Calculated properties

CsMnAuTe<sub>2</sub> in Cmme, #67; HSE06; theoretical energy band gap: 2.5 eV
Sc<sub>5</sub>Ge<sub>3</sub> in P6<sub>3</sub>/mcm, #193; r²SCAN; theoretical energy band gap: 0.0 eV
AuInO<sub>2</sub> in P6<sub>3</sub>/mmc, #194; HSE06; theoretical energy band gap: 1.1 eV
Li<sub>2</sub>CaHfF<sub>8</sub> in I-4, #82; DD-r2SCANH with spin-orbit coupling; theoretical energy band gap: 13.0 eV